Computed values

## B20 OsSi, temperature: 600, bands: hse06, carriers: holes, doping: 19
AMSET without the carriers' screening of phonons (r²SCAN's bands fitted to HSE06's, with spin-orbit coupling) results
S (AMSET, p = 10¹⁹ cm⁻³, T = 600 K): 435 μV K⁻¹
peak thermoelectric power factor (PF) for holes calculated with AMSET at 600 K: 36.2 μW/(cm K²)
p-type PF_max (AMSET, best axis, 600 K): 36.2 μW/(cm K²)
AMSET peak σS² along the most favorable axis divided by σS² along the least favorable axis at equal p-type doping and 600 K: 1.0
dimensionless figure of merit at 600 K, optimized over hole concentration, for an assumed phonon thermal conductivity: 1.12

## tetragonal Ag2CuTaTe4 in P-42m, temperature: 600, bands: hse06, carriers: holes, doping: 19
AMSET without the carriers' screening of phonons (r²SCAN's bands fitted to HSE06's, with spin-orbit coupling) results
S (AMSET, p = 10¹⁹ cm⁻³, T = 600 K): 399 μV K⁻¹
peak thermoelectric power factor (PF) for holes calculated with AMSET at 600 K: 22.5 μW/(cm K²)
p-type PF_max (AMSET, best axis, 600 K): 24.4 μW/(cm K²)
AMSET peak σS² along the most favorable axis divided by σS² along the least favorable axis at equal p-type doping and 600 K: 1.3
dimensionless figure of merit at 600 K, optimized over hole concentration, for an assumed phonon thermal conductivity: 0.83